Computed values

Crystal & Case & Theory & Remark & Oxygen-17 quadrupolar coupling C_Q [MHz] & Electric-field-gradient (EFG) asymmetry η \\
\hline
InGaZnO$_{4}$ (amorphous) & O atom (bonded to 3 In; 3.66 Å from the defect) at an O vacancy holding one H (charge +1; as H on metal; the missing O was bonded to 2 In and 1 Ga; nearest metals Ga at 1.9 Å, In at 2.1 Å, In at 2.7 Å, In at 3.5 Å and In at 3.6 Å) & r2SCAN meta-GGA & such values missed their lab check; a learned potential made the glass & 4.59 & 0.54 \\